Within r2SCAN, Cu2ScLuO2S2 (P4mm) is found to have a lattice constant a of 3.694 Å, a lattice constant c of 8.288 Å, a density of 6.507 g/cm³, a mean distance to the nearest neighbour of 2.244 Å and a mean distance from S to its 4 nearest neighbours of 2.390 Å.